Simulation summary

[r²SCAN] (001) Pu2Tl3 surface (No. 139): work function = 3.81 eV